According to r²SCAN, Vac_N^{0} in CoMnV5N7 in P3m1 (N-rich) has an energy of formation of 1.0 eV.
According to r²SCAN, Ti2RuAu2 in I4/mmm has a K0 of 185 GPa.
At the HSE06 level, AlTi8Sn7F48 in P4/mmm shows a theoretical band gap of 1.5 eV.
According to r²SCAN, BaW4B4 in I-42m has a K0 of 55 GPa.
At the the study of a defect (r²SCAN, against HSE06's band edges) level, Sb on Sn's site in Sn2GeO6 in P42/mnm shows a defect formation enthalpy at mid-gap EF under the growth conditions most favourable to the defect of -1.30 eV.
At the HSE06 level, BaAgTeF in P4/nmm shows a valence-band Nv*K* at the HSE06 level of 2.5, a smallest principal hole effective mass (HSE06) of 0.39 mₑ, a min[E_VB1(k) − E_VB2(k)] for the top two valence bands near the VBM (HSE06) of 0.35 eV, an assured hole Fermi surface complexity factor (HSE06) of 2.5 and an assured DOS mass md* for holes from HSE06 of 1.05 mₑ.
At the HSE06 level, Ru3BiSb5 in Pc shows a theoretical smallest direct gap of 0.71 eV.
At the r²SCAN level, Hf3AsN3 in P-31m shows an atomic volume of 16 A^3/atom.